r2SCAN predicts that FeHfCoB amorphous alloy (atomic ratio Fe:Hf:Co:B = 67:13:10:10) (remark: a learned potential made the glass) has a harmonic c<sub>V</sub> at 100 K of 0.194 J/g·K, a harmonic c<sub>V</sub> at 150 K of 0.260 J/g·K, a harmonic c<sub>V</sub> at 200 K of 0.297 J/g·K, a harmonic c<sub>V</sub> at 250 K of 0.318 J/g·K, a harmonic c<sub>V</sub> at 300 K of 0.331 J/g·K and a harmonic c<sub>V</sub> at 400 K of 0.346 J/g·K.